| formula | space group | system | functional | result |
|---|---|---|---|---|
| N8Ti7W | Fm-3m | Ti 2p photoelectron line, reference: titanium, in space group 194 | r2SCAN meta-GGA | binding energy below the Fermi energy 454.80 eV; core-level binding energy shift 1.00 eV; initial-state component of the XPS chemical shift 1.10 eV; final-state contribution to the core-level shift -0.11 eV |
| Sc5Si3 | P63/mcm | Si 2p core level, reference: silicon, in space group 227 | r2SCAN meta-GGA | binding energy below the Fermi energy 97.85 eV; core-level binding energy shift -0.94 eV; initial-state component of the XPS chemical shift -0.56 eV; final-state contribution to the core-level shift -0.38 eV |
| CaP2Pd2 | I4/mmm | P 2p photoelectron line, reference: CoP, in space group 62 | r2SCAN meta-GGA | binding energy below the Fermi energy 129.15 eV; core-level binding energy shift -0.35 eV; initial-state component of the XPS chemical shift -0.33 eV; final-state contribution to the core-level shift -0.02 eV |
| tetragonal Ge3Nb5 | - | Nb 3d photoelectron line, reference: niobium, in space group 229 | r2SCAN meta-GGA | binding energy below the Fermi energy 203.01 eV; core-level binding energy shift 0.71 eV; initial-state component of the XPS chemical shift 0.77 eV; final-state contribution to the core-level shift -0.06 eV |
| TaTe4 | P4/mcc | Ta 4f7/2 photoelectron line | HSE06 hybrid DFT | binding energy below the Fermi energy 23.33 eV |
| La3Ta2N6 | I4/mmm | Ta 4f core level, reference: tantalum, in space group 229 | r2SCAN meta-GGA | binding energy below the Fermi energy 23.86 eV; core-level binding energy shift 2.26 eV; initial-state component of the XPS chemical shift 1.72 eV; final-state contribution to the core-level shift 0.54 eV |
| Ge2Pt | Pnnm | Ge 3d photoelectron line, reference: germanium, in space group 227 | r2SCAN meta-GGA | binding energy below the Fermi energy 28.84 eV; core-level binding energy shift -0.52 eV; initial-state component of the XPS chemical shift -0.18 eV; final-state contribution to the core-level shift -0.34 eV |
| GaMgPdSc | F-43m | Sc 2p3/2 photoelectron line | HSE06 hybrid DFT | binding energy below the Fermi energy 398.35 eV |